First-principles data

compound & case & theory & remark & result \\
\hline
α-cristobalite SiO₂ (101) with silanol number α_OH = 4.9 nm⁻² (single silanols) & N atom (in C8H19MoN2; bonded to C and Mo; accepting an H bond from O; one of 2 alike) of the adsorbed product of the step O-Mo(NtBu)2(NMe2)* → O-MoH(NtBu)2* + MeN=CH2 (earlier: Mo(NtBu)2(NMe2)2 binds at O-H and loses NMe2 as HNMe2), areal coverage of 0.61 per square nanometer & r2SCAN+rVV10 & the product may have lower forms & internuclear distance of the nitrogen-carbon bond 1.45 Å; internuclear distance of the nitrogen-molybdenum bond 1.77 Å; H···A distance as acceptor A in O–H···A 1.82 Å; Δz above the uppermost heavy atom of the adsorbate-free surface 1.6 Å \\
adsorbate-free Ge(100) with buckled Ge-Ge dimers in a p(2×2) arrangement & N atom (in C6H18HfN3; bonded to 2 C and Hf; one of 2 alike) of the adsorbed product of the step Hf(NMe2)4 → Hf(NMe2)3* + NMe2*, areal coverage of 0.78 per square nanometer & r2SCAN+rVV10 & the product may have lower forms & internuclear distance of the nitrogen-carbon bond 1.45 Å; internuclear distance of the nitrogen-hafnium bond 1.99 Å; Δz above the uppermost heavy atom of the adsorbate-free surface 3.2 Å \\
bare amorphous InGaZnO₄ substrate & N atom (in C6H18N3Ti; bonded to 2 C and Ti) of reacted Ti(NMe2)4 (split into C6H18N3Ti (on O and Zn) and C2H6N (on Ga)), areal coverage of 0.86 per square nanometer & r2SCAN+rVV10 & one small patch, and a learned potential made the glass; other products may be lower & internuclear distance of the nitrogen-carbon bond 1.45 Å; internuclear distance of the nitrogen-titanium bond 1.88 Å; Δz above the uppermost heavy atom of the adsorbate-free surface 3.0 Å \\
amorphous Al2O3 with 7.2 OH per nm² & N atom (in C6H19AlN3; bonded to 2 C and Al; accepting an H bond from O) of reacted Al(NMe2)3 (turned into C6H19AlN3 (with H from the slab, on Al and O)), coverage 0.90 per nm² & r2SCAN+rVV10 & one small patch, and a learned potential made the glass; the surface is metastable, as it has a lower form; other products may be lower & internuclear distance of the nitrogen-carbon bond 1.45 Å; internuclear distance of the nitrogen-aluminum bond 1.81 Å; H···A distance as acceptor A in O–H···A 1.97 Å; Δz above the uppermost heavy atom of the adsorbate-free surface 1.1 Å \\